hexagonal La₃ScGe₃ (lanthanum scandium germanide) [#187] was studied in LDA, where its ΔH_f equals -0.71 eV/atom.

Within SevenNet-l3i5 (machine-learned potential), Sn3Ge2SiN8 [Pm] (-1.5% uniaxial strain along [100]) is found to have a cell volume per atom of 14.2 A^3/atom.

A two-dimensional structure of LuNbS₆ (lutetium niobium sulfide) (in-plane uniaxial ε = +1.5%, ⊥ shortest lattice translation) was studied in PBE, where its work function equals 5.76 eV.

MoReS4 [Pm] (+1% uniaxial strain along [100]) was studied in r2SCAN+D3(BJ), where its distance from sulfur to the furthest atom in its first coordination sphere equals 2.459 Å and its average transverse strain equals -0.261 %.

NaLiSb2Se4 [Pmm2] (-1% uniaxial strain along [001]) was studied in PBE, where its cell volume per atom equals 25.3 A^3/atom.

CoNi2Al [R-3m] was studied in PET-OMat-S (machine-learned potential), where its Voigt–Reuss–Hill shear modulus equals 73.88 GPa, its VRH-averaged elastic modulus E equals 193.3 GPa, its C11 equals 273.1 GPa, its C12 equals 119.3 GPa, its C13 equals 94.07 GPa and its C33 equals 357.9 GPa.

Within PW91, CdHgSTe [P3m1] (-2% biaxial strain in the (0001) plane) (remark: without LO-TO splitting) is found to have a top zone-centre optical mode of 252 cm-1.

Within CHGNet 0.3.0 (machine-learned potential), cubic ZnMn₂Se₄ (zinc manganese selenide) [#227] (-0.5% isotropic strain within the (001) plane) is found to have an energy difference ΔE with respect to the unstrained lattice of 0.052 meV per atom and an average in-plane stress (tensile positive) of -0.110 GPa.

Within r2SCAN, Mo3Ni [Pm-3m] (on the lattice of Fe3Ni) (remark: doubtful) is found to have a near-Fermi-level density of states (DOS, window half-width ≈ 0.2 eV) of 0.547 states/eV per atom.

Within PBE, Ba2SrTi3O9 [P3m1] is found to have a lattice constant a of 5.693 Å, a unit-cell parameter c of 7.013 Å, a mass density of 5.482 g/cm3, a mean NN distance of 2.056 Å, a minimum first-shell distance around Sr of 2.689 Å and a distance from strontium to the furthest atom in its first coordination sphere of 2.976 Å.

Within optB86b-vdW, tetragonal MgSnS₂ (magnesium tin sulfide) [#99] is found to have a harmonic mean of the directional hole effective masses of 0.736 m0.

monoclinic Au₃SnSb (gold tin antimonide) [#10] was studied in PBE, where its near-Fermi-level density of states (DOS, window half-width ≈ 0.2 eV) equals 0.333 states/eV per atom.